Computed values

We ran r2SCAN+rVV10 on a polar o-phase (Pca21) Hf₀.₅Zr₀.₅O₂ (101) film with 8 layers of metal ions and vacuum on both sides (polar axis c, Hf and Zr in alternate planes, with 1 × (O added as a peroxide) on each face per 37 Å² cell) (remark: not checked against measurements; it may have no barrier to the lower form; only metastable) and found that its layer-averaged cation Bader charge (cation layer 1, numbered from the positive face of the polarisation) is 2.61 e, its layer-averaged cation Bader charge (cation layer 2, numbered from the positive face of the polarisation) is 2.65 e, its layer-averaged cation Bader charge (cation layer 3, numbered from the positive face of the polarisation) is 2.68 e, its layer-averaged cation Bader charge (cation layer 4, numbered from the positive face of the polarisation) is 2.67 e, its layer-averaged cation Bader charge (cation layer 5, numbered from the positive face of the polarisation) is 2.67 e and its layer-averaged cation Bader charge (cation layer 6, numbered from the positive face of the polarisation) is 2.69 e.

When a polar o-phase (Pca21) ZrO₂ (011) film with 8 layers of metal ions and vacuum on both sides (polar axis c, with 1 × (O replaced by NH) on each face per 38 Å² cell) is calculated with r2SCAN+rVV10 (remark: not checked against measurements; it may have no barrier to the lower form; only metastable), the layer-averaged cation Bader charge (cation layer 1, numbered from the positive face of the polarisation) is 2.56 e, the layer-averaged cation Bader charge (cation layer 2, numbered from the positive face of the polarisation) is 2.65 e, the layer-averaged cation Bader charge (cation layer 3, numbered from the positive face of the polarisation) is 2.67 e, the layer-averaged cation Bader charge (cation layer 4, numbered from the positive face of the polarisation) is 2.67 e, the layer-averaged cation Bader charge (cation layer 5, numbered from the positive face of the polarisation) is 2.67 e and the layer-averaged cation Bader charge (cation layer 6, numbered from the positive face of the polarisation) is 2.66 e.

We ran r2SCAN+rVV10 on a free-standing rutile (P42/mnm) GeO₂(101) slab with 6 cation layers (2×1 cell, with 1 × (3 O replaced by 2 N) on each face per 46 Å² cell) (remark: not checked against measurements) and found that its ⟨q_Bader⟩ of cations in cation layer 1 (surface layer = 1, average of both faces) is 2.39 e, its ⟨q_Bader⟩ of cations in cation layer 2 (surface layer = 1, average of both faces) is 2.50 e and its ⟨q_Bader⟩ of cations in cation layer 3 (surface layer = 1, average of both faces) is 2.59 e.